Calculated properties

Cu6 Ir1 O8 (space group C2/m) | DFT-r2SCAN | ΔE_f: -0.66 eV per atom
ordered Sn1.5Ge0.5O3 (space group R3) | DFT-HSE06 | calculated energy band gap: 3.43 eV